{"formula": "amorphous InGaZnO4 generated with a cooling rate of 3 K/ps", "case": "Ga atom (bonded to 4 O; 2.83 Å from the defect) at interstitial H (charge -1; as H on metal; nearest metals In at 1.8 Å, Ga at 2.1 Å, Ga at 2.6 Å, Ga at 2.8 Å and Ga at 2.8 Å)", "xc": "LAK on r2SCAN geometries", "remark": "such values missed their lab check; a learned potential made the glass; usually not the lowest form at this charge; includes a lasting rearrangement of the glass; the sign means little, as η is near 1", "quadrupole coupling C_Q of ⁷¹Ga [MHz]": -10.1}
{"formula": "amorphous Ga2O3", "case": "Ga atom (bonded to 4 O at 1.80 to 1.86 Å), no defects, quench #3", "xc": "r2SCAN with semicore states", "remark": "such values missed their lab check; a learned potential made the glass", "quadrupole coupling C_Q of ⁷¹Ga [MHz]": -19.4}